Calculated properties

## SnAg(100) slab (space group I4/m), 10.6 Å thick film
hybrid DFT (HSE06) results
remark: doubtful: it includes the strain energy of another functional's geometry
surface energy: 0.55 J/m²

## RhV7(100) slab (space group I4/mmm), 8.4 Å thick film
hybrid DFT (HSE06) results
remark: doubtful: it includes the strain energy of another functional's geometry
surface energy: 2.88 J/m²

## Fe2GdB2(101) slab (space group I4/mmm), 10.0 Å thick film
hybrid DFT (HSE06) results
remark: doubtful: it includes the strain energy of another functional's geometry
surface energy: 2.11 J/m²

## BaAgBiS3 (space group P21/m), (001) surface, 8.8 Å film
DFT (r2SCAN) results
surface energy: 0.38 J/m²